Calculated properties

| formula | symmetry | method | formation energy [eV per atom] |
|---|---|---|---|
| tetragonal La₂ScPt₄Al₃ | P4̄m2, tetragonal | r2SCAN meta-GGA | -1.18 |
| tetragonal La₅CuIn₄ | P4/mmm, tetragonal | r2SCAN meta-GGA | -0.53 |
| C30H20Cu4N2O16 | P-1 | r2SCAN+rVV10 | -0.41 |
| trigonal Sr₆Rh₂Pt | P3̄1m, trigonal | r2SCAN meta-GGA | -0.32 |
| orthorhombic Ag₃BiTe₄ | Pmn2₁, orthorhombic | r2SCAN+rVV10 | 0.02 |
| monoclinic C₁₂H₁₇NO₇ | C2, monoclinic | r2SCAN+rVV10 | -0.44 |
| monoclinic Tl₂CeI₄Br₂ | C2/m, monoclinic | r2SCAN+rVV10 | -1.16 |
| MgPuF6 | C2/m | r2SCAN+U | -3.82 |
| hexagonal Zr₅Ga₃S | P6₃/mcm, hexagonal | r2SCAN meta-GGA | -0.94 |
| tetragonal Sr₂Ni₃PtSn₄ | P4̄m2, tetragonal | r2SCAN meta-GGA | -0.51 |
| cubic Gd₃MgO | Pm3̄m, cubic | r2SCAN meta-GGA | -1.24 |
| monoclinic Sr₃InO | C2/c, monoclinic | r2SCAN+rVV10 | -1.38 |
| Ca4Mg3In | R-3m | r2SCAN meta-GGA | -0.22 |
| trigonal CrRh₂O₆ | P3̄1m, trigonal | r2SCAN meta-GGA | -1.24 |
| monoclinic CoMn₂Ti₂S₈ | C2/m, monoclinic | r2SCAN meta-GGA | -1.08 |
| cubic Co₄InS₈ | F4̄3m, cubic | r2SCAN meta-GGA | -0.47 |
| tetragonal HfRh₄ | I4/m, tetragonal | r2SCAN meta-GGA | -0.53 |
| KPdZrF7 | Pnna | r2SCAN meta-GGA | -3.09 |
| Cs4HTeBr | I4mm | r2SCAN+rVV10 | -1.18 |
| tetragonal Ir₂NbGa | P4/mmm, tetragonal | r2SCAN meta-GGA | -0.61 |
| monoclinic K₂WCl₄F₂ | C2/m, monoclinic | r2SCAN+U+rVV10 | -2.09 |
| triclinic C₂₀H₂₀CdN₂O₈ | P1̄, triclinic | r2SCAN+rVV10 | -0.36 |
| orthorhombic ordered LaGe₀.₅Si₁.₅ | Fmmm, orthorhombic | r2SCAN meta-GGA | -0.67 |
| C16H8S3 | Pmn21 | r2SCAN+rVV10 | 0.07 |
| tetragonal Y₄Ni₃In₁₆ | P4/mmm, tetragonal | r2SCAN meta-GGA | -0.41 |
| trigonal Cs₃SrNi₂F₉ | P3̄m1, trigonal | r2SCAN+U | -2.97 |
| monoclinic Rb₂Pt(H₂O₂)(CN)₄ | C2/c, monoclinic | r2SCAN meta-GGA | -0.35 |
| La4Al2S | C2/m | r2SCAN meta-GGA | -0.88 |
| tetragonal ordered Ta₀.₅Nb₀.₅Mo₃ | P4/mmm, tetragonal | r2SCAN meta-GGA | -0.11 |
| tetragonal PtCu₄Au₅ | P4/mmm, tetragonal | r2SCAN meta-GGA | -0.04 |
| tetragonal ordered ScMg₀.₈Zn₀.₂ | P4/mmm, tetragonal | r2SCAN meta-GGA | -0.11 |
| monoclinic Ca₂Mn₂C₂N | C2/m, monoclinic | r2SCAN meta-GGA | -0.41 |